* c-boron nitride, boron-site vacancy, charge-state-specific ground-state geometry: r²SCAN (remark: not checked against measurements) relaxation volume of the defect with charge 0 1.4 Å^3, slope of the defect formation energy versus biaxial strain in the (001) plane (tensile positive) for charge state 0 -52 meV/%, ∂E_form/∂ε for [110] uniaxial loading with free lateral relaxation, tensile strain positive, charge 0 -26 meV/%
* rhombohedral lanthanum aluminate (R-3c, No. 167), lanthanum-site vacancy, charge-state-specific ground-state geometry: HSE06 (remark: rough, as the host's stress is far from linear; not checked against measurements) Ω_rel for q = -1 with EF at the valence-band maximum 0.1 Å^3, relaxation volume (charge state -1, electron reservoir at the CBM) 1.5 Å^3
* MgO (Fm-3m), Na on Mg's site, in its lowest form at each charge: DD-r2SCAN (remark: not checked against measurements) Ω_rel for q = -1 with EF at the valence-band maximum 5.3 Å^3, relaxation volume (charge state -1, electron reservoir at the CBM) -5.0 Å^3, slope of defect formation energy vs. (001) biaxial tensile strain, charge state -1, Fermi level at VBM -84 meV/%, dE^f/dε under [110] uniaxial tension, charge state -1, EF = EV -39 meV/%
* cubic yttrium oxide (Ia-3, No. 206), aluminum interstitial, at the energy minimum of the migration path: r²SCAN (remark: not checked against measurements) Ω_rel for q = +3 with EF at the valence-band maximum 16.5 Å^3, relaxation volume (charge state +3, electron reservoir at the CBM) 29.6 Å^3
* 4H-silicon carbide, iron interstitial, charge-state-specific ground-state geometry: DD-r2SCAN (remark: not checked against measurements) Ω_rel for q = +2 with EF at the valence-band maximum 5.1 Å^3, relaxation volume (charge state +2, electron reservoir at the CBM) 6.1 Å^3, slope of defect formation energy vs. (001) biaxial tensile strain, charge state +2, Fermi level at VBM -245 meV/%, dE^f/dε under [100] uniaxial tension, charge state +2, EF = EV -98 meV/%
* zinc-blende InP (F-43m), vacancy of In next to a vacancy of P, in its lowest form at each charge: r²SCAN Ω_rel for q = -2 with EF at the valence-band maximum -31.8 Å^3, relaxation volume (charge state -2, electron reservoir at the CBM) -59.2 Å^3, (dE_f/dε_∥)_min over orientations, (001) biaxial strain, tension positive, q = -2, EF = E_VBM 101 meV/%, upper bound over defect orientations of the formation energy change per unit tensile biaxial strain in the (001) plane, charge -2, Fermi level at VBM 168 meV/%, strain derivative of the defect formation energy for uniaxial stress along [110] (tensile strain positive), charge state -2, EF at the VBM, minimum over defect orientations 45 meV/%, strain coefficient of the formation energy (tension positive) for uniaxial loading along [110] with free lateral relaxation, most positive over orientations, charge -2, Fermi level at EV 122 meV/%
* monoclinic hafnium oxide (P2_1/c, No. 14), substitutional aluminum impurity at the hafnium site adjacent to a lithium interstitial, charge-state-specific ground-state geometry: DD-r2SCAN (remark: not checked against measurements) Ω_rel for q = +1 with EF at the valence-band maximum -1.6 Å^3, relaxation volume (charge state +1, electron reservoir at the CBM) -0.3 Å^3
* beta-silicon nitride, substitutional carbon impurity at the nitrogen site adjacent to a hydrogen interstitial, charge-state-specific ground-state geometry: DD-r2SCAN (remark: not checked against measurements) relaxation volume of the defect with charge 0 4.2 Å^3, slope of the defect formation energy versus biaxial strain in the (001) plane (tensile positive) for charge state 0 -101 meV/%, lowest slope of formation energy vs. tensile strain among defect orientations, uniaxial stress along [100], charge 0 -73 meV/%, rate of change of the formation energy with uniaxial-stress tensile strain along [100], q = 0, highest value over orientations 24 meV/%
* wurtzite AlN (P63mc), interstitial H next to interstitial N, in its lowest form at each charge: r²SCAN (remark: not checked against measurements) Ω_rel for q = +1 with EF at the valence-band maximum 13.2 Å^3, relaxation volume (charge state +1, electron reservoir at the CBM) 20.0 Å^3, slope of defect formation energy vs. (001) biaxial tensile strain, charge state +1, Fermi level at VBM -173 meV/%, strain derivative of the defect formation energy for uniaxial stress along [100] (tensile strain positive), charge state +1, EF at the VBM, minimum over defect orientations -97 meV/%, strain coefficient of the formation energy (tension positive) for uniaxial loading along [100] with free lateral relaxation, most positive over orientations, charge +1, Fermi level at EV -4 meV/%
* hcp Ru (P63/mmc), Zn on Ru's site next to a vacancy of Ru, in the lowest form on its migration path: r²SCAN (remark: a rival form or path lies close; the same calculation in PBEsol missed its lab check) trace of the relaxation volume tensor -3.7 Å^3
* baddeleyite (zirconia), substitutional chlorine impurity at the oxygen site adjacent to an oxygen-site vacancy, charge-state-specific ground-state geometry: HSE06 (remark: not checked against measurements) Ω_rel for q = +2 with EF at the valence-band maximum 4.0 Å^3, relaxation volume (charge state +2, electron reservoir at the CBM) 2.9 Å^3
* rutile germanium dioxide (P4_2/mnm, No. 136), carbon interstitial, at the energy minimum of the migration path: HSE06 (remark: not checked against measurements) Ω_rel for q = +2 with EF at the valence-band maximum 10.9 Å^3, relaxation volume (charge state +2, electron reservoir at the CBM) 27.8 Å^3
* A-type lanthanum oxide, substitutional germanium impurity at the lanthanum site, charge-state-specific ground-state geometry: HSE06 (remark: not checked against measurements) Ω_rel for q = -3 with EF at the valence-band maximum 16.9 Å^3, relaxation volume (charge state -3, electron reservoir at the CBM) 14.4 Å^3, slope of defect formation energy vs. (001) biaxial tensile strain, charge state -3, Fermi level at VBM -361 meV/%, strain derivative of the defect formation energy for uniaxial stress along [100] (tensile strain positive), charge state -3, EF at the VBM, minimum over defect orientations -78 meV/%, strain coefficient of the formation energy (tension positive) for uniaxial loading along [100] with free lateral relaxation, most positive over orientations, charge -3, Fermi level at EV -30 meV/%
* vanadium nitride (P-6m2, No. 187), bound H–vacancy pair, with the vacancy on the V site,, hydrogen with 1 N in its first coordination shell: r²SCAN (remark: rough, from a coarse k-mesh) trace of the relaxation volume tensor -0.3 Å^3
* cubic boron arsenide, hydrogen interstitial, at the energy minimum of the migration path: HSE06 (remark: not checked against measurements) Ω_rel for q = -1 with EF at the valence-band maximum 6.4 Å^3, relaxation volume (charge state -1, electron reservoir at the CBM) 7.5 Å^3
* diamond cubic Si (Fd-3m), interstitial Mo, in its lowest form at each charge: HSE06 relaxation volume of the defect with charge 0 2.8 Å^3, slope of the defect formation energy versus biaxial strain in the (001) plane (tensile positive) for charge state 0 -21 meV/%, ∂E_form/∂ε for [110] uniaxial loading with free lateral relaxation, tensile strain positive, charge 0 -10 meV/%
* InGaZnO4 (P2/m), Hf on In's site next to a vacancy of Ga, with its cations ordered, in its lowest form at each charge: HSEsol (remark: not checked against measurements) Ω_rel for q = -2 with EF at the valence-band maximum 1.2 Å^3, relaxation volume (charge state -2, electron reservoir at the CBM) -6.1 Å^3, slope of defect formation energy vs. (001) biaxial tensile strain, charge state -2, Fermi level at VBM -235 meV/%, dE^f/dε under [100] uniaxial tension, charge state -2, EF = EV -32 meV/%
* zirconium trialuminide (I4/mmm, No. 139), aluminum-on-zirconium antisite, D0_23 structure: r²SCAN Ω_rel (supercell size: 128 sites) -1.6 Å^3, Bader charge on the Al antisite 0.06 e
* α-quartz silica (P3_221, No. 154), substitutional magnesium impurity at the silicon site, charge-state-specific ground-state geometry: HSE06 (remark: not checked against measurements) Ω_rel for q = -2 with EF at the valence-band maximum 15.4 Å^3, relaxation volume (charge state -2, electron reservoir at the CBM) -18.2 Å^3, slope of defect formation energy vs. (001) biaxial tensile strain, charge state -2, Fermi level at VBM -72 meV/%, strain derivative of the defect formation energy for uniaxial stress along [100] (tensile strain positive), charge state -2, EF at the VBM, minimum over defect orientations -52 meV/%, strain coefficient of the formation energy (tension positive) for uniaxial loading along [100] with free lateral relaxation, most positive over orientations, charge -2, Fermi level at EV 0 meV/%
* bixbyite In2O3 (Ia-3), Re on In's site, in its lowest form at each charge: DD-r2SCAN (remark: not checked against measurements) Ω_rel for q = +1 with EF at the valence-band maximum -3.8 Å^3, relaxation volume (charge state +1, electron reservoir at the CBM) 1.9 Å^3
* β-gallium oxide, substitutional calcium impurity at the gallium site, charge-state-specific ground-state geometry: DD-r2SCAN (remark: not checked against measurements) Ω_rel for q = -1 with EF at the valence-band maximum 12.5 Å^3, relaxation volume (charge state -1, electron reservoir at the CBM) 5.4 Å^3, slope of defect formation energy vs. (001) biaxial tensile strain, charge state -1, Fermi level at VBM -248 meV/%, dE^f/dε under [100] uniaxial tension, charge state -1, EF = EV -52 meV/%
* zinc-blende gallium phosphide, substitutional germanium impurity at the phosphorus site, charge-state-specific ground-state geometry: HSE06 (remark: not checked against measurements) Ω_rel for q = -1 with EF at the valence-band maximum 6.0 Å^3, relaxation volume (charge state -1, electron reservoir at the CBM) 9.2 Å^3, slope of defect formation energy vs. (001) biaxial tensile strain, charge state -1, Fermi level at VBM -38 meV/%, dE^f/dε under [110] uniaxial tension, charge state -1, EF = EV -18 meV/%
* RuO2 (P42/mnm), H trapped at a vacancy of O, H next to 3 Ru and 1 O: r²SCAN (remark: run without spin, though r2SCAN would give the crystal moments; rough, from a coarse k-mesh) trace of the relaxation volume tensor -1.9 Å^3
* MnP-type nickel monosilicide (Pnma, No. 62), silicon-site vacancy: RPBE (remark: not checked against measurements) trace of the relaxation volume tensor -4.2 Å^3, rate of change of formation energy with (001) in-plane biaxial tensile strain 138 meV/%, strain coefficient of the formation energy for uniaxial stress along [100], tension positive -16 meV/%